Simulation summary

When gallium replacing boron in BNi (C2/c) (site fraction 1/16) is calculated with DFT-PBEsol, the N(E) within ~0.4 eV of EF is 0.453 states/eV per atom. When a (100) slab of Co2NiRu2Si10 (C2/m) (9.1 Å thick) is calculated with DFT-r2SCAN, the average nearest-neighbor distance ⟨dNN⟩ is 2.291 Å, the separation of the film's two opposite outermost atomic planes is 7.886 Å and the shortest interatomic distance is 2.202 Å. We ran DFT-HSE06 on a (100) slab of NiPRh (P4/nmm) (6.9 Å thick) and found that its N(E) within ~0.2 eV of EF is 0.312 states/eV per atom. When a (010) slab of LaRuSi2 (P21/m) (6.1 Å thick) is calculated with vdW-DF2, the WF is 4.0 eV.